DFT results

According to G0W0 from r2SCAN, before the exciton, Rb2WO3(TeO3) in P2_13 has a calculated band gap by G0W0, before the exciton of 5.75 eV. At the G0W0 from r2SCAN, before the exciton level, TeSeO4 in Ima2 shows a calculated band gap by G0W0, before the exciton of 4.97 eV.